According to RPBE//r2SCAN+rVV10, a rearranged form of amorphous Al2O3 with OH, after adsorbing 0.9 HCl per nm² (1.11 nm² cell) (remark: a rebuilt layer, which a real surface needn't reach; one patch of a glass that a learned potential made) has a vacuum-level shift ΔE_vac from the unmodified surface, with the slab-interior potential as reference of 0.92 eV.
According to RPBE//r2SCAN+rVV10, fluorinated wurtzite ZnO(0001) (5.6 bridging F/nm²) after adsorption of 0.9 HF/nm² (lateral cell area of 1.08 nm²) (remark: a rebuilt layer, which a real surface needn't reach; the polar slab has an unscreened field) has a vacuum-level shift ΔE_vac from the unmodified surface, with the slab-interior potential as reference of -0.24 eV.
At the RPBE//r2SCAN+rVV10 level, Si(110), each top Si atom capped by one H, after adsorption of 4.8 H nm⁻² (lateral cell area of 1.25 nm²) (remark: a rebuilt layer, which a real surface needn't reach; r2SCAN+rVV10 missed its lab check on level shifts) shows a vacuum-level shift ΔE_vac from the unmodified surface, with the slab-interior potential as reference of 0.06 eV.
According to r2SCAN+rVV10, hydroxylated anatase TiO2(001) (4.7 nm⁻² terminal OH) with 0.8 nm⁻² adsorbed HCl (lateral cell area of 1.28 nm²) (remark: a rebuilt layer, which a real surface needn't reach) has a vacuum-level shift ΔE_vac from the unmodified surface, with the slab-interior potential as reference of -0.25 eV.
At the r2SCAN+rVV10 level, rearranged F-containing amorphous SiO2 after adsorption of 4.1 HF/nm² (lateral cell area of 1.45 nm²) (remark: a rebuilt layer, which a real surface needn't reach; one patch of a glass that a learned potential made) shows a vacuum-level shift ΔE_vac from the unmodified surface, with the slab-interior potential as reference of -0.35 eV.
At the HSE06//r2SCAN+rVV10 level, initially clean monoclinic ZrO2(-111) with 3.0 O per nm² each replaced by 2 F (lateral cell area of 1.33 nm²) shows a vacuum-level shift ΔE_vac from the unmodified surface, with the slab-interior potential as reference of 0.59 eV.
According to HSE06//r2SCAN+rVV10, initially bare Si0.5Ge0.5(100), with buckled dimers (p(2×2)), after adsorbing 3.3 Br per nm² (1.23 nm² cell) (remark: one random arrangement of the alloy; r2SCAN+rVV10 missed its lab check on level shifts) has a vacuum-level shift ΔE_vac from the unmodified surface, with the slab-interior potential as reference of 0.60 eV.
At the HSE06//r2SCAN+rVV10 level, initially clean AlN(10-10) with 3.2 nm⁻² of N replaced, each by 3 F (lateral cell area of 0.93 nm²) shows a vacuum-level shift ΔE_vac from the unmodified surface, with the slab-interior potential as reference of 3.76 eV.
At the RPBE//r2SCAN+rVV10 level, amorphous HfO2 with 6.7 OH/nm² after adsorption of 6.7 HF/nm² (lateral cell area of 1.20 nm²) (remark: a rebuilt layer, which a real surface needn't reach; one patch of a glass that a learned potential made) shows a vacuum-level shift ΔE_vac from the unmodified surface, with the slab-interior potential as reference of 0.82 eV.
At the rev-vdW-DF2//r2SCAN+rVV10 level, initially bare MgO(100), after replacing 5.7 O per nm² by 2 F each (1.41 nm² cell) (remark: a rebuilt layer, which a real surface needn't reach) shows a vacuum-level shift ΔE_vac from the unmodified surface, with the slab-interior potential as reference of -0.25 eV.
According to HSE06//r2SCAN+rVV10, InP(110) slab, initially bare, with Cl surface coverage of 10.9 atoms per square nanometre (lateral cell area of 1.47 nm²) (remark: a rebuilt layer, which a real surface needn't reach; r2SCAN+rVV10 missed its lab check on level shifts) has a vacuum-level shift ΔE_vac from the unmodified surface, with the slab-interior potential as reference of 0.59 eV.
At the rev-vdW-DF2//r2SCAN+rVV10 level, a rearranged form of amorphous Si3N4 with NH2 and NH, after replacing 0.9 NH2 per nm² by Br (1.16 nm² cell) (remark: one patch of a glass that a learned potential made) shows a vacuum-level shift ΔE_vac from the unmodified surface, with the slab-interior potential as reference of 0.34 eV.
At the HSE06//r2SCAN+rVV10 level, a rearranged form of hydroxylated hexagonal La2O3(0001), with OH, after replacing 7.5 OH per nm² by F (1.20 nm² cell) shows a vacuum-level shift ΔE_vac from the unmodified surface, with the slab-interior potential as reference of 1.10 eV.
At the RPBE//r2SCAN+rVV10 level, an initially bare In2O3(111) slab in the bixbyite structure with 3.4 O/nm² removed and 2 F added in place of each (lateral cell area of 1.78 nm²) (remark: a rebuilt layer, which a real surface needn't reach) shows a vacuum-level shift ΔE_vac from the unmodified surface, with the slab-interior potential as reference of 0.62 eV.
At the HSE06//r2SCAN+rVV10 level, the hydroxylated (010) face of beta-Ga2O3, originally bearing 5.8 terminal and 5.8 bridging OH per square nanometer, of which 8.7 per square nanometer are replaced by chlorine (lateral cell area of 1.37 nm²) (remark: a rebuilt layer, which a real surface needn't reach) shows a vacuum-level shift ΔE_vac from the unmodified surface, with the slab-interior potential as reference of 1.70 eV.
According to rev-vdW-DF2//r2SCAN+rVV10, initially bare GaN(10-10), after adsorbing 4.1 HF per nm² (0.99 nm² cell) has a vacuum-level shift ΔE_vac from the unmodified surface, with the slab-interior potential as reference of 1.33 eV.
At the HSE06//r2SCAN+rVV10 level, a MoS2 monolayer with an H adatom density of 2.9 nm⁻² (lateral cell area of 1.40 nm²) shows a vacuum-level shift ΔE_vac from the unmodified surface, with the slab-interior potential as reference of -0.13 eV.